| Compound | Symmetry | Theory | Rigidity modulus [GPa] | Young's modulus of elasticity [GPa] | expt. |
|---|---|---|---|---|---|
| ScPdZn | Pnma | r²SCAN | 34 | 93 | - |
| B1 hafnium monocarbide | - | r²SCAN | 195 | 463 | shear modulus 179 GPa (rock salt), Young's modulus 460 GPa |
| NbO2I | Pnma | r²SCAN+D4 | 26 | 64 | - |
| HgNiF6 | R-3 | r²SCAN+U | 14 | 38 | - |
| SrAlSiN3 | Cc | r²SCAN | 102 | 255 | - |
| KSrBi2O6 | I-42m | r²SCAN | 64 | 163 | - |
| Pd5ZnAs | P4/mmm | r²SCAN | 57 | 154 | - |
| B1 zinc(II) sulfide | - | r²SCAN | 54 | 138 | ZnS (cubic, F-43m): shear modulus 33 GPa (polycrystal, 293 K); ZnS (phase not stated): Young's modulus 74.5 GPa (CVD) |